When the reaction SiMe3* → SiMe2* + Me* (further dissociation; following SiMe3(NMe2) → SiMe3* + NMe2*; the grafted Si is bonded to one Al of the surface) on bare Al(111) (1.10 nm² cell) is calculated with r²SCAN+rVV10, the d(Si–C) at the TS (bond cleaved) is 2.52 Å and the lower bound on the imaginary frequency of the transition state is 251 1/cm. We ran r²SCAN+rVV10 on the etch step (*Si)2(*SiCl)SiCl + CF2(g) → (*Si)(*SiCl)SiCl-CF2-*Si (CF2 inserting into the Si-Si back bond) on (100) silicon with a 2×1 dimer reconstruction and every dimer atom singly Cl-terminated (1.18 nm² slab model) and found that its Si-C distance at the transition state (a bond that the reaction forms, shorter of two) is 1.93 Å, its Si-C distance at the transition state (a bond that the reaction forms, longer of two) is 2.60 Å and its TS bond distance of the Si–Si bond cleaved in the reaction is 2.58 Å. We ran r²SCAN+rVV10 on the reaction C3H7Si* → C3H7* + Si* at a full inhibitor layer of trichloro(propyl)silane (bound by Si(nPr)Cl3 → SiC3H7* + 3 Cl*; 1.3 per nm²) on bare W(110) (1.48 nm² cell) and found that its d_TS(Si–C) of the bond cleaved in the reaction is 2.29 Å, its lower bound on the imaginary frequency of the transition state is 315 1/cm and its zero-point correction to the energy barrier (ΔZPE‡) is -0.12 eV. When the reaction SiMe3* → SiMe2* + Me* (further dissociation; following SiMe3(NMe2) → SiMe3* + NMe2*; the grafted Si is bonded to one Pt of the surface) on bare Pt(111) (1.07 nm² cell) is calculated with r²SCAN+rVV10 (remark: its electronic state is in doubt), the d(Si–C) at the TS (bond cleaved) is 2.04 Å and the lower bound on the imaginary frequency of the transition state is 139 1/cm. We ran r²SCAN+rVV10 on the etch step (*O)2SiF2 + CF2(g) → (*O)SiF2-CF2-*O (CF2 inserting into the Si-O back bond; once the site has reacted with 1 HF) on (101)-oriented SiO₂ in the alpha-cristobalite phase with 4.9 surface F atoms per nm² (1.63 nm² slab model) and found that its Si-C distance at the transition state (a bond that the reaction forms) is 1.90 Å, its O-C distance at the transition state (a bond that the reaction forms) is 1.61 Å and its scissile Si–O bond length in the transition structure is 1.85 Å. When the reaction C3H7ClSi* → C3H7* + ClSi* at a full inhibitor layer of trichloro(propyl)silane (bound by Si(nPr)Cl3 → SiC3H7Cl* + 2 Cl*; 1.3 per nm²) on clean Ru(0001) (slab cell with a surface area of 1.57 nm²) is calculated with r²SCAN+rVV10 (remark: an unconfirmed saddle), the d_TS(Si–C) of the bond cleaved in the reaction is 2.23 Å and the lower bound on the imaginary frequency of the transition state is 142 1/cm. When the reaction SiCl2(g) + CH3* → CH2(SiHCl2)* (insertion in a surface bond) at a surface Si atom on otherwise H-passivated 4H-SiC(0001) (H on an adjacent Si, 0.98 nm² surface cell) is calculated with r²SCAN+rVV10, the TS distance between the Si and C atoms that become bonded is 2.26 Å, the TS distance between the Si and H atoms that become bonded is 1.50 Å, the d(C–H) at the TS (bond cleaved) is 1.69 Å and the lower bound on the imaginary frequency of the transition state is 1291 1/cm.